DFT results

[PET-OMat-S (machine-learned potential)] MnHgS2 in P-4m2 (remark: not the ground state): formation energy = -0.34 eV/atom
[PET-OMat-S (machine-learned potential)] Co8W2NbTi in P3m1, No. 156: formation energy = -0.10 eV/atom